First-principles data

- SnPb5Si2 in #38: r2SCAN mass density 7.208 g cm⁻³, mean nearest-neighbour (NN) spacing 2.761 Å, a-axis lattice constant 4.588 Å, lattice constant b 9.055 Å, cell length c 13.43 Å, average distance from the Pb site to its 4 nearest neighbors 2.889 Å
- Ir5Rh in #123: PBEsol density of states within about 0.2 eV of the Fermi energy 0.949 states/eV per atom, orientationally averaged unscreened plasma frequency 9.734 eV, ab-plane unscreened plasma frequency 9.969 eV, c-axis Drude plasma frequency 9.245 eV, mean ρ_0 × λ over crystal directions 3.987 10⁻¹⁶ Ω m², basal-plane ρλ 3.783 10⁻¹⁶ Ω m²
- MgZn2N2 in #164, +1% biaxial strain in the (0001) plane: PBEsol elastic strain energy 1.514 meV per atom, ⟨σ_∥⟩ (tension positive) 2.819 GPa
- Cs2K2Cd4AsP3 in #8: r2SCAN electron effective mass m* 0.07 m_0